First-principles data

| Crystal | Symmetry | Theory | Remark | Result |
|---|---|---|---|---|
| CaNi4As2 | P4_2/mnm, #136 | DFT (r2SCAN) | - | Ni 3d electron count per atom (filled states) 8.9; barycentre of the filled part of the Ni 3d band referenced to the Fermi energy -1.94 eV; As 4s electron count per atom (filled states) 1.7; barycentre of the filled part of the As 4s band referenced to the Fermi energy -12.24 eV; As 4p electron count per atom (filled states) 4.1; barycentre of the filled part of the As 4p band referenced to the Fermi energy -4.51 eV |
| Nb2V3Si4 | P2_1/c, #14 | DFT (r2SCAN) | metallic, and in good metals electrons carry most of the heat | Pugh's ratio B/G 1.80; longitudinal sound velocity vL 7.63 km/s; speed of sound (transverse waves) 4.31 km/s; average sound speed v_avg 4.80 km/s; Debye temperature (ΘD) 593 K; minimum phonon thermal conductivity 1.6 W m-1 K-1 |
| Hg3SnTe2Cl6 | C2/m, #12 | r²SCAN+rVV10 | - | formation energy from the elements -0.82 eV atom⁻¹ |
| Nb2Co2Zn | Immm | DFT (r2SCAN) | - | shortest Co–Co bond length 2.32 angstrom; nearest-neighbour Co–Zn distance 2.40 angstrom; nearest-neighbour Nb–Co distance 2.49 angstrom |
| La4BiTe3 | R-3m, #166 | r²SCAN+rVV10 | - | barycentre of the filled part of the Bi 6p band referenced to the Fermi energy -2.35 eV; Te 5s electron count per atom (filled states) 1.6; barycentre of the filled part of the Te 5s band referenced to the Fermi energy -12.23 eV; Te 5p electron count per atom (filled states) 4.4; barycentre of the filled part of the Te 5p band referenced to the Fermi energy -4.00 eV |
| AgAu3Zn2 | Cmmm, #65 | DFT (r2SCAN) | elastically unstable | second-order elastic constant C44 50.5 GPa; second-order elastic constant C55 48.2 GPa; second-order elastic constant C66 -6.8 GPa |
| SrAu4In6 | I-42m | DFT (r2SCAN) | - | density of states at the Fermi level 0.42 per eV per atom |
| PmTb4N5 | I4/m, #87 | DFT (r2SCAN) | - | hole eff. mass (ab plane) 0.47 m_e; c-axis hole mass mh,c 0.48 m_e |